First-principles data

| Crystal | Theory | Length of the newly formed Ni–O bond in the first product [Å] | Mayer bond index for the Ni-O bond formed in the first product | net atomic charge of Ni in the first product by Hirshfeld partitioning [e] | Newly formed H–C bond distance in product 2 [Å] | MBO(H–C) for the new bond in the second product |
|---|---|---|---|---|---|---|
| gas-phase protolysis Ni(CH2CHCH2)Cp + CH3C(O)OH → Ni(CH2CHCH2)(CH3C(O)O) + CpH | ωB97X-D3(BJ) | 1.96 | 1.03 | 0.18 | 1.11 | 0.92 |